Computed values

r2SCAN with a full core hole run on amorphous phase of InGaZnO4 (270 K/ps quench), O atom (neighbours Ga at 1.95 Å (which has 4 O), Ga at 1.99 Å (5 O), Zn at 2.01 Å (4 O), In at 2.23 Å (5 O)), quenched structure 4, no defects, broadening of 1 eV, energy axis shifted so the ZnO peak matches experiment (remark: not checked against measurements; a learned potential made the glass) finished: peak cross-section of the O K-edge absorption (1st of 3 peaks) = 1.04 Mb, peak cross-section of the O K-edge absorption (2nd of 3 peaks) = 0.89 Mb, peak cross-section of the O K-edge absorption (3rd of 3 peaks) = 0.36 Mb
LAK with a full core hole on r2SCAN geometries run on amorphous Ga2O3, O atom (neighbours Ga at 1.85 Å (which has 5 O), Ga at 1.87 Å (4 O), Ga at 1.92 Å (5 O)), defect-free, quenched sample 3, 1 eV broadening, energy scale calibrated to ZnO's measured peak (remark: not checked against measurements; a learned potential made the glass) finished: peak cross-section of the O K-edge absorption (1st of 4 peaks) = 1.33 Mb, peak cross-section of the O K-edge absorption (2nd of 4 peaks) = 0.71 Mb, peak cross-section of the O K-edge absorption (3rd of 4 peaks) = 0.59 Mb, peak cross-section of the O K-edge absorption (4th of 4 peaks) = 0.62 Mb